Simulation summary

When a neutral H interstitial in TaNbN (P3m1) (27-atom cell) is calculated with PBEsol, the DOS near E$_{F}$ (about ±0.4 eV) is 0.419 states/eV per atom.
When a neutral S vacancy (5-fold site) in covellite CuS (P63/mmc) (36-atom cell) is calculated with PBEsol, the DOS near E$_{F}$ (about ±0.4 eV) is 0.376 states/eV per atom.
When monoclinic W$_{3}$MoTe$_{8}$ (Pm) is calculated with r2SCAN, the DOS near E$_{F}$ (about ±0.4 eV) is 0.263 states/eV per atom.
When a neutral Cu vacancy in L11 PtCu (R-3m) (32-atom cell) is calculated with PBE (remark: doubtful), the DOS near E$_{F}$ (about ±0.4 eV) is 0.578 states/eV per atom.
We ran LDA on the $\mathrm{Zn_{Fe}}$ defect in tetragonal Fe$_{2}$Co$_{3}$ (I4/mmm) (with 25% zinc) and found that its DOS near E$_{F}$ (about ±0.4 eV) is 0.798 states/eV per atom, its spin polarisation near the Fermi level is -59.90 %, its net spin magnetic moment per cell is 18.34 Bohr magnetons and its highest spin moment of any atom is 2.851 Bohr magnetons.
We ran LDA on the neutral $\mathrm{H_{i}}$ defect in AlB2-type TaB$_{2}$ (P6/mmm) (24 atoms/cell) and found that its DOS near E$_{F}$ (about ±0.4 eV) is 0.296 states/eV per atom.
When orthorhombic Sn$_{3}$ZnO$_{4}$ (Cmmm) is calculated with r2SCAN, the DOS near E$_{F}$ (about ±0.4 eV) is 0.213 states/eV per atom.
We ran r2SCAN on the $\mathrm{Bi_{W}}$ defect in monoclinic Ta$_{2}$WMo (C2/m) (with 20% bismuth) and found that its DOS near E$_{F}$ (about ±0.4 eV) is 0.675 states/eV per atom.
When TiTaNbAl9 (Fmm2) is calculated with revPBE, the DOS near E$_{F}$ (about ±0.4 eV) is 0.276 states/eV per atom.
When trigonal ZrWS$_{2}$Se$_{2}$ (P3m1) is calculated with optB88-vdW, the DOS near E$_{F}$ (about ±0.4 eV) is 0.244 states/eV per atom.
When P substituting for N (site 3 of 3) in Zr6CN5 (P2/m) (1 in 10) is calculated with PBEsol, the DOS near E$_{F}$ (about ±0.4 eV) is 0.310 states/eV per atom.
When trigonal TaNb$_{2}$Si$_{9}$C$_{12}$ (P31m) is calculated with LDA, the DOS near E$_{F}$ (about ±0.4 eV) is 0.309 states/eV per atom.